formula & space group & theory & result \\
\hline
RbLi2BiCl6 & R-3 & r2SCAN+rVV10 shifted to the HSE06 gap & refractive index extrapolated to infinite wavelength 1.76; optical dielectric constant 3.11; refractive index n (λ = 589 nm) 1.81; long-wavelength Δn 0.041; birefringence Δn at 589 nm 0.046; Abbe number (ν_d) 24 \\
BaZrSe₃ & Pm3̄m, No. 221 & r2SCAN+rVV10 shifted to the HSE06 gap & refractive index extrapolated to infinite wavelength 3.18; optical dielectric constant 10.1; refractive index n (λ = 589 nm) 3.46; direct absorption onset at α = 1 μm⁻¹ 1.18 eV; calculated absorption onset energy minus bandgap 0.51 eV; direct absorption onset at α = 10 μm⁻¹ 1.61 eV \\
La₂Zr₂O₇ & Cmc2₁, No. 36 & r2SCAN shifted to the HSE06 gap & refractive index extrapolated to infinite wavelength 2.02; optical dielectric constant 4.10; refractive index n (λ = 589 nm) 2.06; long-wavelength Δn 0.025; birefringence Δn at 589 nm 0.027; Abbe number (ν_d) 38 \\
MnGaAlSe₄ & I4̄, No. 82 & r2SCAN+rVV10 shifted to the HSE06 gap & refractive index extrapolated to infinite wavelength 2.42; optical dielectric constant 5.86; refractive index n (λ = 589 nm) 2.56; long-wavelength Δn 0.014; birefringence Δn at 589 nm 0.012; Abbe number (ν_d) 13 \\
Rb2NpS3 & C2/m & r2SCAN+rVV10 shifted to the HSE06 gap & refractive index extrapolated to infinite wavelength 2.12; optical dielectric constant 4.49; refractive index n (λ = 589 nm) 2.25; long-wavelength Δn 0.143; birefringence Δn at 589 nm 0.247; direct absorption onset at α = 1 μm⁻¹ 2.61 eV \\
AlRhNpO₆ & P4₂nm, No. 102 & r2SCAN shifted to the HSE06 gap & refractive index extrapolated to infinite wavelength 2.50; optical dielectric constant 6.27; refractive index n (λ = 589 nm) 2.71; long-wavelength Δn 0.194; birefringence Δn at 589 nm 0.204; direct absorption onset at α = 1 μm⁻¹ 2.48 eV \\
MgV₄O₈ & Pm, No. 6 & r2SCAN+U shifted to the HSE06 gap & refractive index extrapolated to infinite wavelength 2.58; optical dielectric constant 6.64; refractive index n (λ = 589 nm) 2.99; long-wavelength Δn 0.549; birefringence Δn at 589 nm 1.111; direct absorption onset at α = 1 μm⁻¹ 1.48 eV \\
RbLiCuF₆ & Imma, No. 74 & r2SCAN shifted to the HSE06 gap & refractive index extrapolated to infinite wavelength 3.13; optical dielectric constant 9.81; long-wavelength Δn 1.291; birefringence Δn at 589 nm 0.663; direct absorption onset at α = 1 μm⁻¹ 0.54 eV; calculated absorption onset energy minus bandgap 0.03 eV \\